Computed values

LDA on r2SCAN+rVV10 geometries run on a free-standing (001) film of 6 cation layers cut from monoclinic (P21/c) ZrO2, 2×1 cell, bare, doped with 2 Sc for Zr and 1 O vacancy per 54 Å² cell, dopants in the second cation layer (remark: the same calculation in r2SCAN+rVV10 missed its lab check; includes a move of the O vacancy to the surface; the doped film is only metastable with the dopants in the middle; includes a rearrangement of a face with the dopants in the middle) finished: segregation energy from the film's middle (negative if favorable) = -0.316 eV per Sc
LDA on r2SCAN+rVV10 geometries run on slab model of the monoclinic Hf0.5Zr0.5O2 (001) surface (P21/c, free-standing, 6 cation layers), Hf and Zr on alternating planes, 2×1 lateral cell, bare faces, 2 Sc_Hf + 1 V_O in each 53 Å² cell, dopants in the first subsurface cation plane of the face that had the lower vacuum level prior to doping (remark: the same calculation in r2SCAN+rVV10 missed its lab check) finished: segregation energy from the film's middle (negative if favorable) = -0.132 eV per Sc